formula  symmetry  functional  remark  energy of mixing from ScRh2Si2 and ScCu2Si2 in the I4/mmm structure [meV/atom]
Sc2Cu3RhSi4  C222, orthorhombic  LAK  doubtful: it includes the strain energy of another functional's geometry  24.48